Calculations on the gas-phase dissociative ionization e⁻ + AlMe(NH2)2 → AlMe(NH2)⁺ + NH2 + 2 e⁻ with B2GP-PLYP-D3(BJ)//ωB97X-D3(BJ) (remark: not checked against measurements) yield a thermochemical onset at 0 K of 10.93 eV. Calculations on the gas-phase dissociative ionization e⁻ + InMe3(PH3) → InMe3 + PH3⁺ + 2 e⁻ with CCSD(T)//ωB97X-D3(BJ) (remark: not checked against measurements) yield a thermochemical onset at 0 K of 10.11 eV.